At the GGA-PBEsol level, ZnRhHf2 (P4/mmm) shows a density of states within about 0.2 eV of the Fermi level of 0.577 states/eV per atom, a mean Fermi velocity of 4.339 10⁵ m/s, a shear modulus (Hill average) of 48.06 GPa, a Young's modulus (Hill average) of 130.6 GPa, an elastic constant C11 of 204.8 GPa and an elastic constant C12 of 145.7 GPa. According to r²SCAN+D3(BJ)-ATM, ZnAgPdBa(11-20) (R3m) (4.5 Å film) has a density of states within about 0.2 eV of the Fermi level of 0.444 states/eV per atom. At the GGA-PBEsol level, Ta4N5 (I4/m) shows a density of states within about 0.2 eV of the Fermi level of 0.171 states/eV per atom. At the HSE level, a (110)-oriented film of InPt2Sc (about 7 Å thick, with Al for the outermost In) (remark: doubtful) shows a density of states within about 0.2 eV of the Fermi level of 0.297 states/eV per atom. At the HSE level, Al2Cu2Ca(100) (I4/mmm) (6.2 Å film) (remark: doubtful) shows a density of states within about 0.2 eV of the Fermi level of 0.412 states/eV per atom. According to HSE, In4Au5Co(010) (Cm) (4.4 Å film) has a density of states within about 0.2 eV of the Fermi level of 0.373 states/eV per atom. According to MS0, a (001)-oriented film of CuPd3Ba3 (about 15 Å thick (on the ordered crystal's own axes)) has a density of states within about 0.2 eV of the Fermi level of 0.307 states/eV per atom. At the mTASK level, AgSr2(110) (C2/m) (12.0 Å film) shows a density of states within about 0.2 eV of the Fermi level of 0.669 states/eV per atom. According to r²SCAN, Zn2Cu7 (P-62m) has a density of states within about 0.2 eV of the Fermi level of 0.275 states/eV per atom. At the r²SCAN level, the (110) surface of CoAgCu4 (P4mm) (3.7 Å film) shows a density of states within about 0.2 eV of the Fermi level of 0.424 states/eV per atom and a largest spin moment on one atom of 2.072 μB. According to r²SCAN+SOC, the (110) surface of ScAuAgGa (F-43m) (9.2 Å film) has a density of states within about 0.2 eV of the Fermi level of 0.465 states/eV per atom. At the BEEF-vdW level, Al4RhIr2Ti(11-20) (R-3m) (10.7 Å film) (remark: not the ground state) shows a density of states within about 0.2 eV of the Fermi level of 0.573 states/eV per atom, a spin polarisation near the Fermi level of 15.99 % and a largest spin moment on one atom of 0.895 μB. According to HISS, Y3Ni2Zn (P4/mmm) has a density of states within about 0.2 eV of the Fermi level of 0.562 states/eV per atom. According to rVV10, a freestanding sheet of HfSbSe4 (C2/m) (1 layer) has a density of states within about 0.2 eV of the Fermi level of 0.441 states/eV per atom. At the GGA-PBEsol level, NbTiSb(100) (I4mm) (8.8 Å film) shows a density of states within about 0.2 eV of the Fermi level of 0.928 states/eV per atom. According to GGA-PBEsol, Pd2NbZr3 (P4/mmm) has a density of states within about 0.2 eV of the Fermi level of 1.096 states/eV per atom, a shear modulus (Hill average) of 30.09 GPa, a Young's modulus (Hill average) of 84.33 GPa, an elastic constant C11 of 168.1 GPa, an elastic constant C12 of 142.6 GPa and an elastic constant C13 of 125.2 GPa.